DFT results

formula	space group	system	theory	result
AgRhS₂	No. 160	reaction: release_S	the RPA on a reaction (on r2SCAN's orbitals)	energy to give off solid S by the RPA 0.19 eV per S atom
Pt4Si	Pbcm	(011) surface	r2SCAN	surface energy 1.5 J/m2
O₅STi	No. 62	-	r2SCAN	net moment 0.0 μB/atom
Th4BS3	Cmmm	-	derived from the RPA on the volume (on r2SCAN's orbitals)	mass of Th per volume by the RPA 8.36 g/cm³